DFT results

BaAg2Si2 (I4/mmm); r2SCAN-L; N(E) within ~0.2 eV of EF 0.366 states/eV per atom
RuRh4Al5 (P4/mmm); MACE-MPA-0 (machine-learned potential); second-order elastic constant C44 120.0 GPa; ν (Hill average) 0.257; aggregate compressional wave velocity VP 6.731 km/s; aggregate shear-wave velocity VS 3.847 km/s; θD from the mean sound velocity 534.1 K
Zn3S2Se (R3m), +4.5% biaxial strain in the (0001) plane; optPBE-vdW; calculated minimum direct band gap 1.294 eV
Ta8Cu (I4/mmm); optPBE-vdW; volume 17.8 Å³/atom
MgSc2SnN4 (I-42m); GGA-PBEsol; lowest zone-center optical phonon frequency (negative if imaginary) 184.8 1/cm; relative permittivity εr (electronic contribution, averaged over directions) 6.216; n∞ (orientational average) 2.493; birefringence (ne − no) 0.010
ZrZnGa2 (P4/mmm); vdW-DF2; N(E) within ~0.2 eV of EF 0.336 states/eV per atom; average band velocity magnitude at EF 7.029 10⁵ m/s
CaAuAg (Imma); GGA-PBEsol; N(E) within ~0.2 eV of EF 0.569 states/eV per atom; G_VRH 24.07 GPa; modulus of elasticity (Hill average) 65.65 GPa; orientationally averaged unscreened plasma frequency 5.056 eV; ⟨ρλ⟩ (orientational average) 12.74 10⁻¹⁶ Ω m²; ν (Hill average) 0.364
Ta3Nb5AlGaGe2 (P1); PET-MAD-S 1.6 (machine-learned potential); bulk modulus 169 GPa